| formula | space group | theory | result |
|---|---|---|---|
| Ag$_6$PdF$_8$ | P$\bar{3}$1m | r2SCAN | ΔH$_f$ -1.2 eV atom⁻¹ |
| Cs$_2$NaLuBi$_2$ | Ibam | r2SCAN+rVV10 | mean Bader atomic volume of cesium 44.3 Å³; mean Bader atomic volume of sodium 11.4 Å³; mean Bader atomic volume of lutetium 20.3 Å³; mean Bader atomic volume of bismuth 64.5 Å³ |
| Ba$_2$AgAl$_2$ | C2/c | r2SCAN | interband part of Im ε(ω) at a photon energy of 0.5 eV 29; interband part of Im ε(ω) at a photon energy of 0.75 eV 31; interband part of Im ε(ω) at a photon energy of 1 eV 24; interband part of Im ε(ω) at a photon energy of 1.25 eV 21; interband part of Im ε(ω) at a photon energy of 1.5 eV 21; interband part of Im ε(ω) at a photon energy of 2 eV 16 |
| 6H-Ba$_3$FeIr$_2$O$_9$ | - | r2SCAN+U | net magnetization 0.5 μB/atom |